DFT results

compound  space group  case  theory  shear modulus (at small strain) [GPa]
InSb  #216  pure shear stress on the (111) plane in the [1-10] direction  r²SCAN  17.8
IrSi  #62  MnP-type, b < a < c, (101)[010] shear, all other stress components relaxed  r²SCAN  114
Al3Nb  #139  tI8 D0₂₂, shear loading on (010) toward [100], all other stresses relaxed  r²SCAN  149